Simulation summary

HISS run on GaInO₄Zn (P2/m), pair made of substitutional lithium on the zinc site and interstitial fluorine, ordered cation arrangement, net magnetization 4 μB (q = +2), 3 μB (q = +1) (remark: the same atoms are lower as another defect) finished: mass-weighted displacement ΔQ between the charge states (+2/+1) = 4.31 amu^½ Å, largest displacement of an atom between the charge states (+2/+1) = 0.34 Å
r²SCAN run on ferroelectric orthorhombic HfO₂, substitutional tungsten on the hafnium site, total magnetic moment 1 μB for q = -5 and 0 μB for q = -6 (remark: one charge is never the lowest (negative U); the same atoms are lower as another defect; an unsure charge correction; one charge would lose its carrier to a band) finished: mass-weighted displacement ΔQ between the charge states (-5/-6) = 7.56 amu^½ Å, largest displacement of an atom between the charge states (-5/-6) = 0.52 Å
DD-r²SCAN run on wurtzite GaN (P6₃mc), pair made of substitutional arsenic on the nitrogen site and interstitial nitrogen, total magnetic moment 1 μB for q = +2 and 0 μB for q = +1 (remark: it has rearranged away from the named sites; one charge is never the lowest (negative U); the pair isn't bound at some charges) finished: mass-weighted displacement ΔQ between the charge states (+2/+1) = 1.88 amu^½ Å, largest displacement of an atom between the charge states (+2/+1) = 0.14 Å
HISS run on monoclinic O₂Zr, substitutional nitrogen on the oxygen site, O site surrounded by 4 Zr atoms averaging 2.21 Å away, m_tot(q = 0) = 1 μB, m_tot(q = -1) = 0 μB, q = 0 not in its ground-state configuration (remark: one charge is never the lowest (negative U)) finished: mass-weighted displacement ΔQ between the charge states (0/-1) = 2.49 amu^½ Å, largest displacement of an atom between the charge states (0/-1) = 0.18 Å
HISS run on cubic InP (F-43m), substitutional arsenic on the indium site, total magnetic moment 0 μB for q = +2 and 1 μB for q = +1 finished: mass-weighted displacement ΔQ between the charge states (+2/+1) = 1.90 amu^½ Å, largest displacement of an atom between the charge states (+2/+1) = 0.11 Å
HSE run on O vacancy near the interface of HfO₂/SiO₂ on the Si(110) substrate, 0.1 Å into the amorphous HfO2 from interface 2, the first interface of SiO2 with HfO2, at a site bonded to 2 Hf + 1 Si (remark: one site in one model; a nearby site is lower; a lower state of another sort isn't counted; a lower structure may be missing; this method missed its lab check; includes rebonding) finished: mass-weighted displacement ΔQ between the charge states (+2/+1) = 10.6 amu^½ Å
HSE run on HfZrO4 (Pc), interstitial N, net spin 0 μB at charge +3 and 1 μB at charge +2, in a metastable form at charge +2 finished: mass-weighted displacement ΔQ between the charge states (+3/+2) = 6.69 amu^½ Å, largest displacement of an atom between the charge states (+3/+2) = 1.01 Å
HSE run on α-Al₂O₃, pair made of substitutional carbon on the oxygen site and a missing oxygen atom, spin state with total moment 0 μB for defect charge +2 and 1 μB for defect charge +1, metastable form of the defect at charge +1 (remark: it has rearranged away from the named sites) finished: mass-weighted displacement ΔQ between the charge states (+2/+1) = 3.15 amu^½ Å, largest displacement of an atom between the charge states (+2/+1) = 0.58 Å
DD-r²SCAN run on β-Ga2O3 (C2/m), interstitial H next to interstitial O, net spin 1 μB at charge 0 and 0 μB at charge -1, in a metastable form at charge -1 (remark: one charge is never the lowest (negative U)) finished: mass-weighted displacement ΔQ between the charge states (0/-1) = 4.03 amu^½ Å, largest displacement of an atom between the charge states (0/-1) = 0.36 Å
r²SCAN run on hexagonal La2O3 (P-3m1), Sb on La's site, net spin 1 μB at charge +1 and 0 μB at charge 0 (remark: one charge is never the lowest (negative U)) finished: mass-weighted displacement ΔQ between the charge states (+1/0) = 2.44 amu^½ Å, largest displacement of an atom between the charge states (+1/0) = 0.13 Å